First-principles data

At the r2SCAN molecular dynamics level, the recoil ejection of GeHCl2 from the surface of germanium (100) (clean p(2×2) asymmetric-dimer starting surface, HCl uptake 6.3 nm⁻²) (kick along the outward normal to the group GeHCl2 as a whole, which has 1 Ge-Ge bond to the surface and whose Ge lies 1.80 Å below the highest atom, 1.28 nm² cell at 0 K, one trajectory after a recoil of 3.146 eV) shows a F_restoring on GeHCl2 at t = 27.19 fs of 1.49 eV/Å, a F_restoring on GeHCl2 at t = 55.79 fs of 1.56 eV/Å, a F_restoring on GeHCl2 at t = 90.99 fs of 1.43 eV/Å, a F_restoring on GeHCl2 at t = 139.39 fs of 1.22 eV/Å and a F_restoring on GeHCl2 at t = 229.59 fs of 0.30 eV/Å.